{"formula": "tetragonal LiAlSnSe4", "sg": "No. 82", "xc": "PET-MAD-S 1.6 (machine-learned potential)", "shear modulus (Hill average) [GPa]": 15.30, "Young's modulus (Hill average) [GPa]": 38.28, "elastic constant C11 [GPa]": 38.17, "elastic constant C12 [GPa]": 11.04, "elastic constant C13 [GPa]": 24.43, "elastic constant C33 [GPa]": 43.38}